When AlInS3 in #155 is calculated with MACE-MPA-0 (machine-learned potential), the elastic modulus C44 is 24.95 GPa, the isotropic Poisson ratio (VRH) is 0.339, the isotropic aggregate VP is 5.573 km s⁻¹, the transverse elastic wave velocity in the polycrystal is 2.750 km s⁻¹ and the elastic Debye temperature θD is 338.4 K. We ran PBE+D3(BJ) on S3SeZr2 in #156 and found that its elastic modulus C44 is 4.97 GPa and its isotropic Poisson ratio (VRH) is 0.322. We ran PET-OMat-S (machine-learned potential) on Ir2TaV in #123 and found that its elastic modulus C44 is 134.8 GPa, its isotropic Poisson ratio (VRH) is 0.300, its isotropic aggregate VP is 4.970 km s⁻¹, its transverse elastic wave velocity in the polycrystal is 2.654 km s⁻¹ and its elastic Debye temperature θD is 358.1 K. When Ge3Hf3N8 in #166 is calculated with PET-OMAD-S+D3(BJ) (machine-learned potential), the elastic modulus C44 is 102.8 GPa, the isotropic Poisson ratio (VRH) is 0.263, the isotropic aggregate VP is 6.581 km s⁻¹, the transverse elastic wave velocity in the polycrystal is 3.733 km s⁻¹ and the elastic Debye temperature θD is 549.0 K.